First-principles data

orthorhombic Mn2Co3Al (Cmmm, No. 65), +2.25% equibiaxial strain in (100); r2SCAN; calculated band gap: 0.00 eV
rhombohedral Ba2CuZn (R3m, No. 160); rVV10; density of states within about 0.2 eV of the Fermi level: 0.866 states/eV per atom; mean Fermi velocity: 3.797 10⁵ m/s; shear modulus (Hill average): 6.82 GPa; Young's modulus (Hill average): 17.99 GPa; elastic constant C11: 31.53 GPa; elastic constant C12: 14.25 GPa
tetragonal ordered LaW2Si0.5Ge1.5C (I4mm, No. 107); LDA; density of states within about 0.4 eV of the Fermi level: 0.478 states/eV per atom
tetragonal MgPtPd2 (P4/mmm, No. 123), -1% equibiaxial strain in (001); HSE12s; calculated band gap: 0.00 eV